Task: estimate the B3LYP-D4/C-PCM with 12 explicit outer waters result for aqueous [In(H2O)6]³⁺ (octahedral, singlet).
Answer: mean bond length from In to water 2.201 Å, mean number of hydrogen bonds donated to the outer waters 12 and mean number of hydrogen bonds accepted from the outer waters 2.5